Simulation summary

At the PET-OMat-S (machine-learned potential) level, Li2VSe2 (space group Fmm2) (+1% equibiaxial strain in (001)) shows an E_strain of 0.774 meV/atom and an average in-plane normal stress (+ tensile, − compressive) of 0.599 GPa.
According to PBE, cuprite (Cu2O) ((001)-plane biaxial strain: +4.5%, cell clamped out of plane) (remark: doubtful) has an E_strain of 33.74 meV/atom.
At the PET-OMat-S (machine-learned potential) level, TaNbV2N4 (space group Pm) (under uniaxial strain of +1.5% in the [100] direction) shows an E_strain of 3.394 meV/atom and a uniaxial stress (tension positive) of 7.407 GPa.
At the r²SCAN+rVV10 level, TiSnSe4 (space group P3m1) (under uniaxial strain of +2.25% in the [0001] direction) shows an E_strain of 0.868 meV/atom and a uniaxial stress (tension positive) of 0.602 GPa.
According to LAK, KNbO3 (space group Pm-3m) (+2.25% equibiaxial strain in (001)) has an E_strain of 16.34 meV/atom and an average in-plane normal stress (+ tensile, − compressive) of 8.877 GPa.
At the SevenNet-l3i5 (machine-learned potential) level, CdSnO3 (space group C2/m) (+1% equibiaxial strain in (010)) shows an E_strain of 1.651 meV/atom and an average in-plane normal stress (+ tensile, − compressive) of 1.806 GPa.
At the MACE-MPA-0 (machine-learned potential) level, Co3Cu2 (space group P-3m1) (under uniaxial strain of +3.6% in the [0001] direction) shows an E_strain of 11.27 meV/atom and a uniaxial stress (tension positive) of 8.623 GPa.
At the PET-OMat-S (machine-learned potential) level, Al2PAs (space group R3m) (-2.4% equibiaxial strain in (0001)) shows an E_strain of 13.71 meV/atom and an average in-plane normal stress (+ tensile, − compressive) of -4.289 GPa.
According to PBEsol, SiO2 (space group P6222) (+0.5% equibiaxial strain in (0001)) has an E_strain of 0.280 meV/atom and an average in-plane normal stress (+ tensile, − compressive) of 0.722 GPa.
At the PBE+D3(BJ) level, WSeS (space group Cm) (-2% equibiaxial strain in (001)) shows an E_strain of 12.97 meV/atom and an average in-plane normal stress (+ tensile, − compressive) of -5.633 GPa.
At the PET-OMat-S (machine-learned potential) level, Sc4InN5 (space group R-3m) (+1% equibiaxial strain in (0001)) shows an E_strain of 3.132 meV/atom and an average in-plane normal stress (+ tensile, − compressive) of 4.180 GPa.
At the MACE-MPA-0 (machine-learned potential) level, PdNi3SiGe3 (space group Pm) (under uniaxial strain of +3.6% in the [100] direction) shows an E_strain of 5.207 meV/atom and a uniaxial stress (tension positive) of 3.229 GPa.
At the SevenNet-0 (machine-learned potential) level, MgZn2O3 (space group Cm) (+1.2% biaxial strain in the (100) plane) shows an E_strain of 1.934 meV/atom and an average in-plane normal stress (+ tensile, − compressive) of 2.088 GPa.
According to LDA, cubic BN (under uniaxial strain of +1.5% in the [111] direction) has an E_strain of 3.975 meV/atom and a uniaxial stress (tension positive) of 14.56 GPa.
According to AM05, cubic double perovskite Ba2BiTaO6 (under uniaxial strain of +2% in the [111] direction) has an E_strain of 1.589 meV/atom and a uniaxial stress (tension positive) of 1.556 GPa.
At the PBEsol level, RuNiSi2 (space group P21) (under uniaxial strain of -2% in the [001] direction) shows an E_strain of 4.168 meV/atom and a uniaxial stress (tension positive) of -5.560 GPa.